{"compound": "NiAl intermetallic", "space_group": "Pm-3m", "system": "W impurity, element-rich limits at μ_i = μ_i(pure element) or where a vacancy formation energy reaches zero, other compounds neglected", "method": "PBEsol on r2SCAN geometries", "remark": "the same calculation in r2SCAN missed its lab check; this route is in doubt", "equilibrium activation energy of diffusion by Ni vacancies, from its most stable site (Ni-rich) [eV]": 5.38, "equilibrium activation energy of diffusion by Ni vacancies, from its most stable site (Al-rich) [eV]": 2.57}